We ran MACE-MPA-0 (machine-learned potential) on Al1 As6 B1 Ga4 (space group Cm) and found that its formation energy is -0.2 eV per atom.

When Mo1 S5 Ti1 (space group Pmn2_1) is calculated with PET-MAD-S 1.6 (machine-learned potential) (remark: doubtful: it relaxed to a cell whose proportions differ from the given one's by over 8%), the formation energy is -0.7 eV per atom.

We ran PBEsol on KLaSn2O6 (space group P4/mmm) and found that its formation energy is -2.2 eV per atom.

We ran PET-OMat-S (machine-learned potential) on Mg2Zn2S3Te (space group P3m1) and found that its formation energy is -0.9 eV per atom.